H3O⁺-assisted cleavage of the Al–N bond by HF in water for the Al(OH)F(H2O)-NHAl(OH)2(H2O) cluster model of AlN, 3 further explicit waters, etchant at 1 mol/L, its parts already together, a path on which the metal first binds the new group by r2SCAN-D4/SMD//B3LYP-D4 (remark: this method missed its lab check; the metal has fewer neighbors than in many solids, so may react far more easily than its film; the metal may hold too few waters; ωB97M-V's barriers on metals are below measured ones; forms with a further bridge, which can be much lower, were left out) -> Gibbs energy barrier at 25 °C (largest rise from the reactants or any minimum reached first) 53.4 kJ/mol, log10 of the Eyring rate per bond in s⁻¹ (25 °C, 1 mol/L of preassociated etchant) 3.4
tungsten substituted on the hafnium site at the 180° domain wall on (100) in ferroelectric Pca2_1 HfO2, with the tetragonal pattern reversed and the polar layers in register, charge +2, defect at (0, 0, 0) of the non-polar parent's cell, one defect per 51 Å² of wall, wall moving with oxygen crossing the cation plane by r2SCAN on r2SCAN+rVV10 geometries (remark: not checked against measurements) -> barrier for the same area of wall without the defect 0.090 eV
gas-phase abstraction Hf(N(CH3)2)3Cp + OH → Hf(CH3NCH2)(N(CH3)2)2Cp + H2O by PBE0-D3(BJ)//ωB97X-D3(BJ) (remark: the same calculation in ωB97M-V missed its lab check on transition metals' reaction enthalpies) -> reaction enthalpy at 298 K -122.2 kJ/mol
surface dissociation step CH3CH2CH2* + * → CH3CHCH2* + H* on Hf/N-terminated HfN(100) by harmonic transition-state theory on rev-vdW-DF2 (remark: this method missed its lab check on barriers) -> log10 of the forward rate constant in s⁻¹ (200 °C) 3.9, log10 of the forward rate constant in s⁻¹ (300 °C) 5.5, log10 of the forward rate constant in s⁻¹ (400 °C) 6.6, log10 of the backward rate constant in s⁻¹ (300 °C, per site at unit coverages) 7.1
exchange reaction GaH(CH3)2(g) + SiH4(g) → GaH2(CH3)(g) + SiH3CH3(g) by transition-state theory with Eckart tunneling on PW6B95-D3(BJ)//ωB97X-D3(BJ) (remark: not checked against measurements) -> log10 of the rate constant in cm³ molecule⁻¹ s⁻¹ (100 °C, high-pressure limit) -29.4, log10 of the rate constant in cm³ molecule⁻¹ s⁻¹ (200 °C, high-pressure limit) -26.1, log10 of the rate constant in cm³ molecule⁻¹ s⁻¹ (300 °C, high-pressure limit) -23.8, log10 of the rate constant in cm³ molecule⁻¹ s⁻¹ (400 °C, high-pressure limit) -22.2
amorphous oxide with a metal composition of In:Ga:Zn = 4:1:1, In atom (bonded to 6 O; 3.63 Å from the defect) at an O vacancy (charge 0; the missing O was bonded to 4 In; nearest metals In at 1.6 Å, In at 1.9 Å, In at 2.0 Å, In at 2.7 Å and In at 3.6 Å) by r2SCAN meta-GGA (remark: not checked against measurements; a learned potential made the glass; with the core hole its sign may differ) -> initial-state In 1s binding-energy shift (relative to its element's mean in the defect-free film) 0.46 eV, initial-state In 1s binding-energy shift (relative to the same atom without the defect) 0.10 eV
bare Cu(100), ordered monolayer of the alcohol C12H26O (R-OH → RO* + ½ H2, R = dodecyl) by rev-vdW-DF2 (remark: not checked against measurements; a small difference, which magnifies errors) -> reaction energy per added molecule (on going from 3.94 to 4.51 per nm², negative if favourable) -1.7 eV, reaction energy per added molecule (on going from 4.51 to 5.26 per nm², negative if favourable) -1.2 eV
HfZrO4 [Pc], W on Hf's site next to interstitial O, polar orthorhombic phase, Hf and Zr in alternate (001) planes, charge -1, spin 1/2, about C1 symmetry, nucleus: Zr with 7 O at 2.05 to 2.28 Å, 3.48 Å from the atom with the most spin by DD-PBE0 on HSE06 geometries (remark: not checked against measurements) -> quadrupole coupling eQVzz/h of ⁹¹Zr -34.7 MHz
Ga3AlP4 [P-43m], Ag-for-Al substitution (Ag_Al), an ordered alloy by r2SCAN meta-GGA (remark: the spin is unsure) -> unpaired electrons (charge +1) 3, unpaired electrons (charge -1) 1, unpaired electrons (charge -2) 0.0, local moment on the Ag atom (charge +1, in its PAW sphere) 0.34 μB
amorphous oxide with a metal composition of In:Ga:Zn = 2:1:3, In atom (bonded to 6 O at 2.12 to 2.31 Å), defect-free, quenched sample 4 by LAK on r2SCAN geometries (remark: such values missed their lab check, which had only other elements; a learned potential made the glass; the sign means little, as η is near 1) -> quadrupole coupling C_Q of ¹¹⁵In 165 MHz
gaseous V(C8H11)2 (C8H11 has SMILES CC1(C)C=C[CH-]C=C1), from the crystal with space group P21/c, 4 formula units per primitive cell by rev-vdW-DF2 -> dipole moment 0.19 D, mean V-C bond length 2.195 Å
monoclinic ZrO2 [P21/c], Cl on O's site next to Hf on Zr's site, charge 0, spin 1/2, on the O site with 3 Zr at a mean 2.09 Å, about C1 symmetry, nucleus: Zr with 7 O at 2.03 to 2.32 Å, 4.02 Å from the atom with the most spin by r2SCAN on HSE06 geometries (remark: hardly checked against measurements for such a metal; much of the isotropic part may be the PAW potential's error; the isotropic part is numerically unsure by about 3 MHz; the orbital term is left out, and may be large; the isotropic part lacks core polarization; in a test radical the isotropic part was over 25% off the all-electron value) -> isotropic ⁹¹Zr hyperfine coupling a 5.37 MHz
amorphous InGaZnO4 surface with OH at an areal density of 6.9 nm⁻², Ta atom (in C8H20N2OTa; bonded to 2 N and O, and to 3 O of the surface) of the adsorbed product of the step O-Ta(NtBu)(NEt2)2* + H2O → O-Ta(NtBu)(NEt2)(OH)* + HNEt2 (earlier: Ta(NtBu)(NEt2)3 binds at O-H and loses NEt2 as HNEt2), coverage 0.86 per nm² by HSE06 ΔSCF on r2SCAN+rVV10 geometries (remark: its lab check passed, but had no case like this; one small patch, and a learned potential made the glass; the surface is metastable, as it has a lower form; its calibration, in a metal, may not carry over; the product may have lower forms; less sure for a transition metal in a compound) -> core-level Ta 4f7/2 binding energy (from the vacuum level of the adsorbate-free surface, calibrated to one measured line) 28.86 eV
diamond-cubic Ge, substitutional N complexed with substitutional In (N_Ge–In_Ge), in its lowest form at each charge by HSE06 hybrid DFT -> transition level above valence band (0/-1) 0.57 eV, pressure coefficient of the transition level's height above the valence band (0/-1) 28 meV/GPa, pressure coefficient of the transition level's depth below the conduction band (0/-1) 24 meV/GPa
tetragonal BaTiO3, Be-for-Ti substitution (Be_Ti) by r2SCAN with HSE06 band edges (remark: the perfect host is probably unstable at 0 K; the host's gap is unsure; the carriers probably lie mostly on the host's atoms) -> transition level above valence band (+2/+1) 0.70 eV, transition level below conduction band (+2/+1) 2.60 eV
bare Co(0001) surface, ordered monolayer of the phosphonic acid C10H6F17O3P (R-PO(OH)2 → RPO3* + H2, R = 1H,1H,2H,2H-perfluorodecyl), 3.81 molecules per nm², 2 per cell by rev-vdW-DF2 (remark: this kind of calculation missed its lab check; such changes were mostly too negative) -> change in work function on coating 0.73 eV
3C-SiC [F-43m], interstitial Ni (Ni_i), charge +1, 1 unpaired electron, no free-carrier scattering, 1e20 defects/cm³ by HSE06 (partly with r2SCAN force constants) + T-matrix and Boltzmann transport (remark: the same calculation in r2SCAN missed its lab check on dopants that give free carriers; the defect's scattering is probably a little low; leaves out scattering by the defect's spin or reorientation; may not be converged in the phonon mesh) -> reduction of the lattice thermal conductivity at 300 K 60 %, added thermal resistivity at 300 K 2.8 m K/kW
amorphous oxide with a metal composition of In:Ga:Zn = 1:2:1, Ga atom (bonded to 5 O; 3.74 Å from the defect) at an O vacancy with one H 2.3 Å away (charge -1; as H on metal; the missing O was bonded to 1 In, 2 Ga and 1 Zn; the metals nearest to the vacant site are Ga at 1.6 Å, In at 1.7 Å, Ga at 2.5 Å, Zn at 2.6 Å and In at 3.7 Å) by HSE06 on r2SCAN geometries (remark: such values missed their lab check; a learned potential made the glass; metals trap two of the electrons, and in HSE06 such forms are almost never as stable as charge +1) -> quadrupole coupling C_Q of ⁷¹Ga 23.6 MHz
zinc-blende AlAs, interstitial H complexed with the As vacancy (H_i–V_As), charge +2, C3v symmetry, local vibrational mode: the highest of 3, mainly a stretch of Al-H by r2SCAN meta-GGA -> isotope shift of the harmonic wavenumber (D in place of the defect's H) -431.2 cm-1, harmonic H/D wavenumber ratio (D in place of the defect's H) 1.390
rock-salt CaO with 8 Be for Ca in 16 formula units, one quasi-random cell, stress-free, space group P1 by DD-PBE0 on r2SCAN+rVV10 geometries (remark: not checked against measurements; the rock-salt cell is probably only metastable; the rock-salt cell is partly reconstructed) -> calculated band gap 6.58 eV
RhCp(CO)2 adsorbed on Rh(211) precovered with 7.9 O per nm², 1.78 nm² cell by optB88-vdW//rev-vdW-DF2 (remark: the same calculation in rev-vdW-DF2 missed its lab check on clean surfaces; the layer rearranges into a higher form than its reference, and a lower one may exist; an adsorbate's ring lies on the surface, and has nearly left its metal) -> adsorption energy (negative if bound) -2.01 eV
Ni(tmeda)Cl2/Si2H6 thermal ALD of Ni on Ni(111), doses: 10 Pa for 2 s then 100 Pa for 10 s, with 5 s purges, tmeda: tetramethylethylenediamine by a mean-field microkinetic model on RPBE//rev-vdW-DF2 (worse than guessing on published processes) (remark: this model missed its lab check; the model has no sink for the precursor's carbon, so any that stays limits growth; some by-products' volatility is assumed; the precursor may be bound too weakly, as this method favours another spin; no growth of Ni, with solid Ni2Si favoured; that may be false, as this functional puts deposition too far uphill) -> net Ni growth per cycle (100 °C) 0.00 atoms/nm²
bixbyite La2O3, Sb-for-La substitution (Sb_La), on the 8a site with 6 O neighbours at a mean 2.45 Å by G0W0@r2SCAN + r2SCAN relaxation energies (remark: r2SCAN misplaces the host's 4f levels; the host's gap may be too narrow; not converged with the cell's size; not checked against measurements) -> transition level above valence band (+2/0) 2.91 eV, transition level above valence band (0/-2) 4.19 eV
beta-Si3N4, Nb-for-Si substitution (Nb_Si), charge 0, spin 1/2, about Cs symmetry, nucleus: Nb with 5 N at 1.94 to 2.76 Å, part of the defect and with the most spin by HSE06 hybrid DFT (remark: not checked against measurements) -> quadrupole coupling eQVzz/h of ⁹³Nb -59.3 MHz, field-gradient asymmetry η 0.09